- CdSeTe<sub>2</sub>Zn<sub>2</sub> (#8), -1.2% biaxial strain parallel to (010): Stillinger-Weber (force field) strain energy 2.582 meV atom⁻¹, mean in-plane stress σ<sub>∥</sub> (positive = tensile) -1.236 GPa
- β1-trinickel silicide, +3.6% biaxial (111) strain at constant perpendicular cell length: PET-OMat-S (machine-learned potential) strain energy 41.51 meV atom⁻¹, mean in-plane stress σ<sub>∥</sub> (positive = tensile) 15.30 GPa
- Co3Ni4Cu (P3m1), -1% biaxial strain in the (10-10) plane: MACE-MPA-0 (machine-learned potential) strain energy 2.411 meV atom⁻¹, mean in-plane stress σ<sub>∥</sub> (positive = tensile) -3.563 GPa
- ordered In<sub>0.5</sub>Ga<sub>0.5</sub>P<sub>0.25</sub>Sb<sub>0.75</sub> (#38), +2.4% biaxial (001) strain at constant perpendicular cell length: PET-OMat-S (machine-learned potential) strain energy 10.31 meV atom⁻¹, mean in-plane stress σ<sub>∥</sub> (positive = tensile) 2.091 GPa
- SSb<sub>2</sub>Te<sub>2</sub> (#160), +2.25% biaxial (0001) strain at constant perpendicular cell length: PBE+D3(BJ) strain energy 9.476 meV atom⁻¹, mean in-plane stress σ<sub>∥</sub> (positive = tensile) 2.280 GPa
- Ag<sub>2</sub>Cu<sub>7</sub>NiPt<sub>2</sub> (#47), -3.6% biaxial strain parallel to (001): EAM (force field) strain energy 13.63 meV atom⁻¹, mean in-plane stress σ<sub>∥</sub> (positive = tensile) -5.350 GPa
- Ga4PAs3 (Amm2), -1.5% biaxial strain in the (001) plane: GFN1-xTB (tight binding) strain energy 3.058 meV atom⁻¹, mean in-plane stress σ<sub>∥</sub> (positive = tensile) -1.410 GPa
- Sb<sub>2</sub>SeTe<sub>2</sub>, nanosheet, in-plane ε<sub>xx</sub> = ε<sub>yy</sub> = +4%: DFT-PBEsol strain energy 12.35 meV atom⁻¹, average in-plane stress (tensile positive) 1.158 N/m
- ordered Cd<sub>0.5</sub>Zn<sub>0.5</sub>O (#8), -1% biaxial strain parallel to (001): DFT-PBEsol strain energy 0.708 meV atom⁻¹, mean in-plane stress σ<sub>∥</sub> (positive = tensile) -0.760 GPa
- 2H-CuInO2 (P63/mmc), +3% uniaxial strain along [0001], other dimensions held: PET-OMAD-S (machine-learned potential) strain energy 12.07 meV atom⁻¹, tension-positive uniaxial stress 9.141 GPa
- zinc-blende indium arsenide, -2.4% biaxial (001) strain at constant perpendicular cell length: DFT-PBEsol strain energy 13.48 meV atom⁻¹, mean in-plane stress σ<sub>∥</sub> (positive = tensile) -3.300 GPa
- rock-salt zinc oxide (#225), +2% biaxial strain parallel to (111): DFT-PBE strain energy 6.986 meV atom⁻¹, mean in-plane stress σ<sub>∥</sub> (positive = tensile) 5.588 GPa
- InGaPAs (Pm), -1.2% biaxial strain in the (100) plane: DFT-PBEsol strain energy 2.403 meV atom⁻¹, mean in-plane stress σ<sub>∥</sub> (positive = tensile) -1.249 GPa
- K4PbI6 (Pbam), +2% uniaxial strain along [001]: DFT-PBEsol strain energy 0.955 meV atom⁻¹, tension-positive uniaxial stress 0.388 GPa
- α-PbO2-type tin dioxide, -2.25% uniaxial strain parallel to [100]: rigid-ion Morse (force field) strain energy 3.394 meV atom⁻¹, tension-positive uniaxial stress -3.995 GPa
- wurtzite cadmium telluride, +1% biaxial (0001) strain at constant perpendicular cell length: Stillinger-Weber (force field) strain energy 2.103 meV atom⁻¹, mean in-plane stress σ<sub>∥</sub> (positive = tensile) 0.975 GPa